{"compound": "an adatom of Ti on free-standing monolayer WS2 (2H) under 2% biaxial tension", "method": "HSE", "remark": "such sites, shapes and spins missed their lab check", "height of the Ti atom above the sheet's outer atomic plane (charge +1) [Å]": 1.57, "Bader charge of the Ti atom (charge +1) [e]": 1.14, "net spin moment (charge 0) [μB]": 0.0, "distance from the Ti atom to its nearest neighbour, S (charge 0) [Å]": 2.12, "Bader charge of the Ti atom (charge 0) [e]": 1.44}